r²SCAN gives yttrium nickel germanide (Y3Ni4Ge4) (#71) an yttrium 4d occupation number per atom of 2.1, an occupied Y 4d band center relative to the Fermi level of -2.55 eV, a nickel 3d occupation number per atom of 8.9, an occupied Ni 3d band center relative to the Fermi level of -1.96 eV, a germanium 4s occupation number per atom of 1.4 and an occupied Ge 4s band center relative to the Fermi level of -9.16 eV. r²SCAN predicts that RbZn(HSeO3)2Cl (P2/c) has a selenium 4p occupation number per atom of 2.1, a VBM-referenced center of mass of the occupied Se 4p partial DOS of -4.61 eV, a chlorine 3p occupation number per atom of 5.7, a VBM-referenced center of mass of the occupied Cl 3p partial DOS of -0.97 eV, an oxygen 2p occupation number per atom of 4.9 and a VBM-referenced center of mass of the occupied O 2p partial DOS of -2.80 eV. r2SCAN+rVV10 predicts that C7H9BrCuN (#15) has a nitrogen 2p occupation number per atom of 3.4, a VBM-referenced center of mass of the occupied N 2p partial DOS of -6.03 eV, a hydrogen 1s occupation number per atom of 0.6, a VBM-referenced center of mass of the occupied H 1s partial DOS of -6.63 eV, a copper 3d occupation number per atom of 9.8 and a VBM-referenced center of mass of the occupied Cu 3d partial DOS of -1.05 eV. r2SCAN+rVV10 gives Tl2TeBr2Cl4 (#87) a bromine 4p occupation number per atom of 5.3, a VBM-referenced center of mass of the occupied Br 4p partial DOS of -1.94 eV, a chlorine 3p occupation number per atom of 5.4 and a VBM-referenced center of mass of the occupied Cl 3p partial DOS of -2.28 eV.